DFT results

WBr5···SiH2 reactant complex on the gas-phase insertion pathway to W(SiH2Br)Br4, doublet spin state by PW6B95-D3(BJ)//ωB97X-D3(BJ) (remark: not checked against measurements; strong spin-orbit coupling is left out) → 298 K enthalpy referenced to the isolated reactants -142.3 kJ/mol
Mo(CO)5(PF3) → Mo(CO)4(PF3) + CO (gas phase) by ωB97M-V//ωB97X-D3(BJ) (remark: not checked against measurements) → bond cleavage energy at 0 K 1.61 eV
elementary step HCOO* + * → HCO* + O* on Rh(211) by rev-vdW-DF2 (remark: not checked against measurements) → energy change of the surface reaction, each species adsorbed on its own 0.40 eV
gas-phase reaction Hf(CH3O)(MeCp)2(CH3) + Si(OH)(NH2)3 → Hf(OSi(NH2)3)(MeCp)2(CH3) + CH3OH, second reactant: a molecular model of a silanol on nitride; surface modeled: silicon nitride by transition-state theory with Eckart tunneling on ωB97M-V//ωB97X-D3(BJ) (remark: not checked against measurements; overstated, as the saddle lies below the reactants) → log₁₀ reaction probability per collision (100 °C, high-pressure limit) -6.6, log₁₀ reaction probability per collision (200 °C, high-pressure limit) -6.9, log₁₀ reaction probability per collision (300 °C, high-pressure limit) -7.1, log₁₀ reaction probability per collision (400 °C, high-pressure limit) -7.3
the reaction SiOC(CH3)(CHC(CH3)(O))* → acac* + Si* on Mo(110), acac: acetylacetonate by r2SCAN+rVV10//rev-vdW-DF2 (remark: not checked against measurements) → energy change of the surface reaction, each species adsorbed on its own -1.09 eV
CH<sub>3</sub>C on Ir(211), supercell area of 1.09 nm² by rev-vdW-DF2 (remark: a forced packing, past saturation) → Φ(θ = 12.8 nm⁻²) 2.79 eV, q<sub>Bader</sub> per adsorbate (average, 12.8 nm⁻²) -0.30 e
β-Si3N4 (P63/m), Pt on Si's site, charge -3, spin 1/2, about C1 symmetry, nucleus: Si with 4 N at 1.66 to 1.77 Å, 3.26 Å from the atom with the most spin by hybrid DFT (HSE06) → Voronoi spin population of the atom 0.007 electrons, PAW-sphere s spin population of the atom -0.001 electrons, spin-up minus spin-down p occupation in the atom's PAW sphere 0.001 electrons, d-orbital spin population in the atom's PAW sphere 0.004 electrons
SiO<sub>2</sub>(101) (α-cristobalite, 4.9 single silanols/nm²), band of the bend of OH bonded to Si (the lower in wavenumber of 2 such; one mode per cell) at the reacting site after the step O-HfCl3* + H2O → O-HfCl2(OH)* + HCl (earlier: HfCl4 binds at O-H and loses Cl as HCl), 1.6 nm² surface cell by DFT (PBEsol) (remark: not checked against measurements; the product may have lower forms; less sure, as it couples to atoms that were held) → infrared intensity per cell for polarization perpendicular to the surface 48 km/mol
AlCl3 on F-terminated monoclinic HfO2(-111), 18.3 F per nm², non-dissociative adsorption, θ = 0.76 nm⁻² by RPA@PBEsol//r2SCAN+rVV10 (remark: not checked against measurements; counts from the monomer, though the vapour can be largely dimers; the surface is metastable, as it has a lower form; a bond of the surface opens) → E<sub>slab</sub>+ads − E<sub>slab</sub> − E<sub>ads</sub>,free -1.43 eV
the gas-phase dissociative ionization e⁻ + Mo(C2H4)(CO)2 → Mo(CO)2 + C2H4⁺ + 2 e⁻ by PBE0-D3(BJ)//ωB97X-D3(BJ) (remark: not checked against measurements; a ground state's spin is unsure) → E<sub>th</sub> (thermochemical, 0 K) 12.20 eV
isolated neutral Fe–Bi atom pair, lowest-energy state found, separate α and β spatial orbitals by scalar-relativistic r2SCAN → ⟨S²⟩ at 0.35 Å 3.76, ⟨S²⟩ at 0.4 Å 3.76, ⟨S²⟩ at 0.45 Å 0.76, ⟨S²⟩ at 0.5 Å 0.76, ⟨S²⟩ at 0.6 Å 0.76, ⟨S²⟩ at 0.7 Å 3.76
MoP (P-6m2), free-standing 1.75 nm thick (0001) film, 11 atomic layers, both faces Mo-terminated by DFT (r2SCAN) → DOS at E<sub>F</sub> 0.468 states/(eV atom)
C<sub>6</sub>H<sub>6</sub> elimination from gaseous Ru(C<sub>6</sub>H<sub>6</sub>)<sub>2</sub>⁺ yielding Ru(C<sub>6</sub>H<sub>6</sub>)⁺ by ωB97M-V//ωB97X-D3(BJ) (remark: not checked against measurements) → fragmentation energy at 0 K 2.69 eV
gaseous CCl3I, name: trichloroiodomethane by ωB97M-V//ωB97X-D3(BJ) (remark: not checked against measurements) → adiabatic ionization energy (cation is a weakly bound complex of fragments) 9.29 eV, vertical electron affinity 0.57 eV, adiabatic electron affinity 1.73 eV
clean (110) facet of W, MoO2Cl2 adsorbed on a full inhibitor layer of 3-hexyne (bound by hexyne → C6H9* + ½ H2; 3.4 per nm²), less one molecule per cell,, surface cell area 1.48 nm² by r2SCAN+rVV10 (remark: not checked against measurements) → energy of molecular adsorption, with negative values meaning bound -4.78 eV
amorphous In-Zn oxide (In:Zn = 1:1), O atom (neighbours Zn at 1.96 Å (which has 4 O), Zn at 2.03 Å (4 O), In at 2.05 Å (5 O), In at 2.42 Å (3 O); 3.21 Å from the defect) at an O vacancy holding one H (charge -1; as H on metal; the missing O was bonded to 1 In and 3 Zn; nearest metals Zn at 1.8 Å, Zn at 2.1 Å, In at 2.2 Å, Zn at 2.4 Å and Zn at 3.3 Å) by HSE06 ΔSCF on r2SCAN geometries (remark: not checked against measurements; a learned potential made the glass; it may ionize in a larger cell; metals trap two of the electrons, and in HSE06 such forms are almost never as stable as charge +1; without the cell's charged background, about 0.2 eV higher per unit of positive charge) → E<sub>B</sub>(O 1s) − ⟨E<sub>B</sub>(O 1s, defect-free film)⟩ 0.14 eV
Ti3SiC2 (P63/mmc) by LAK (remark: not checked against measurements) → resistivity–mean free path product for transport along a, constant-λ approximation 15.3 ×10⁻¹⁶ Ω m², resistivity–mean free path product for transport along c, constant-λ approximation 14.0 ×10⁻¹⁶ Ω m², orientation-averaged ρ₀λ figure of merit in the constant-mean-free-path approximation 14.8 ×10⁻¹⁶ Ω m²
rearranged form of fluorinated rutile TiO2(110), with terminal F and bridging F, after replacing 1.7 O per nm² by 2 F each, 1.15 nm² supercell by r2SCAN+rVV10 (remark: a rebuilt layer, which a real surface needn't reach; sensitive to the slab's thickness) → vacuum-referenced VBM of the slab's upper half -9.20 eV, LUMO energy of the top half of the slab with respect to the vacuum level -6.22 eV
H-passivated Si(001)-(2×1), neutral S atom on Si's site, 2.36 nm² supercell by r2SCAN+rVV10 (remark: this method missed its lab check; the dopant has lost some of that site's bonds) → layer-9-to-layer-2 segregation energy, negative values favour segregation -0.23 eV
O interstitial near the o-HfO<sub>2</sub>(100)/a-SiO<sub>2</sub> interface, 6.2 Å deep in the amorphous SiO<sub>2</sub> measured from interface #2, number of Si bonds 2 for charge 0 e and 2 for charge -2 e by hybrid DFT (HSE06) (remark: one site in one model; its depth differs with its charge; this method missed its lab check; includes rebonding) → mass-weighted displacement ΔQ between charge states 0 and -2 25.9 amu^½ Å
wurtzite GaN alloyed with Ca and Ge at 8.33% and 8.33% of the cation sites, respectively, unstressed single-domain crystal, disorder represented by a single Ga<sub>40</sub>Ca<sub>4</sub>Ge<sub>4</sub>N<sub>48</sub> quasirandom cell by hybrid DFT (HSE06) (remark: not checked against measurements) → piezoelectric tensor component e<sub>33</sub> 0.78 C/m², piezoelectric tensor component e<sub>31</sub> -0.39 C/m², piezoelectric tensor component e<sub>15</sub> -0.32 C/m², thin-film piezoelectric stress constant e31,f (clamped) -0.62 C/m²
wurtzite Ga0.75Sc0.25N with La on 12.5% of the cation sites, stress-free, one quasi-random Ga30Sc12La6N48 cell, single domain by DFT (PBEsol) (remark: not checked against measurements) → piezoelectric tensor component e<sub>33</sub> 1.96 C/m², piezoelectric tensor component e<sub>31</sub> -0.60 C/m², piezoelectric tensor component e<sub>15</sub> -0.37 C/m², thin-film piezoelectric stress constant e31,f (clamped) -1.67 C/m²
monoclinic HfZrO<sub>4</sub> (Pc, monoclinic), H<sub>i</sub>–Mg<sub>Hf</sub> pair, polar orthorhombic phase, Hf and Zr in alternate (001) planes, charge -1, C1 symmetry, local vibrational mode: the highest of 2, mainly a stretch of O-H by DFT (r2SCAN) → 1D anharmonic fundamental frequency along this mode 3471 cm⁻¹, ν<sub>anh</sub>(0→2) 6768 cm⁻¹, anharmonic v = 0 → 1 transition wavenumber on deuteration (H → D) 2557 cm⁻¹, hydrogen-to-deuterium ratio of anharmonic vibrational wavenumbers 1.357, relative anharmonic shift from the harmonic wavenumber -4.6 %
wurtzite GaN, V<sub>Ga</sub>–F<sub>N</sub> pair, charge 0, spin 1/2, about C1 symmetry, nucleus: N with 4 Ga at 1.94 to 1.96 Å, 2.98 Å from the atom with the most spin by r2SCAN on HSE06 geometries → C<sub>Q</sub>(¹⁴N) 0.07 MHz, Voronoi spin population of the atom 0.035 electrons